DFT results

compound, theory, remark, result
NiAs(10-10)/LiTa3O8(110) interface, r²SCAN+rVV10, this method failed a lab check: work of separation, work of interfacial separation 0.474 J/m²
"Si2N2O(110)/tetragonal HfO2(100) interface, lattice match 2", r²SCAN+rVV10, -, work of interfacial separation 2.54 J/m²; shortest interatomic distance across the interface 1.61 angstrom; interface dipole potential step ΔV 1.50 eV
Cmcm HfGe2(010) on Pnma SrH2(100), r²SCAN+rVV10, this method failed a lab check: work of separation, work of interfacial separation 2.12 J/m²
Fm-3m SrF2(111) on Fd-3m Ge(111), r²SCAN+rVV10, -, work of interfacial separation 0.361 J/m²; shortest interatomic distance across the interface 3.35 angstrom; interface dipole potential step ΔV -0.0656 eV